InGaZnO4 in the amorphous state, Ga atom (bonded to 4 O; 3.15 Å from the defect) at an O vacancy (charge +2; the missing O was bonded to 1 Ga and 2 Zn; nearest metals Zn at 2.2 Å, Ga at 2.5 Å, Zn at 2.8 Å, Ga at 3.1 Å and Ga at 3.5 Å) by r2SCAN (remark: not checked against measurements; a learned potential made the glass; without the cell's charged background, about 0.2 eV higher per unit of positive charge; with the core hole its sign may differ) => initial-state contribution to the Ga 1s binding energy shift from the average over Ga atoms in the defect-free film -0.01 eV, initial-state Ga 1s core-level binding energy shift relative to the same atom in the defect-free structure -0.26 eV
Ga2O3 in the amorphous state, Ga atom (bonded to 4 O; 3.82 Å from the defect) at an O vacancy holding two H (charge 0; as two H on metals; the missing O was bonded to 3 Ga; nearest metals Ga at 1.8 Å, Ga at 1.8 Å, Ga at 2.5 Å, Ga at 3.1 Å and Ga at 3.5 Å) by r2SCAN (remark: not checked against measurements; a learned potential made the glass; with the core hole its sign may differ) => initial-state contribution to the Ga 1s binding energy shift from the average over Ga atoms in the defect-free film -0.16 eV, initial-state Ga 1s core-level binding energy shift relative to the same atom in the defect-free structure -0.12 eV
amorphous In-Ga-Zn oxide (In:Ga:Zn = 4:2:3), Ga atom (neighbours O at 1.84, 1.86 and 1.89 Å; H at 1.52 Å; nearest metal In at 3.05 Å; 1.52 Å from the defect) at an O vacancy holding one H (charge -1; as H on metal; the missing O was bonded to 2 In and 2 Ga; nearest metals In at 1.5 Å, Zn at 1.7 Å, In at 2.3 Å, Ga at 2.8 Å and Ga at 3.7 Å) by r2SCAN (remark: not checked against measurements; a learned potential made the glass; metals trap two of the electrons, and in HSE06 such forms are almost never as stable as charge +1; without the cell's charged background, about 0.2 eV higher per unit of positive charge; with the core hole its sign may differ) => initial-state contribution to the Ga 1s binding energy shift from the average over Ga atoms in the defect-free film 0.07 eV, initial-state Ga 1s core-level binding energy shift relative to the same atom in the defect-free structure -0.20 eV